MoZrLiNaO₆ in R3 was studied in PBE, where its calculated Eg equals 2.4 eV.
Within PBE, Au₂MnBa in P4/mmm (biaxial ε∥ = +0.5%, (110) plane) is found to have a calculated Eg of 0.0 eV.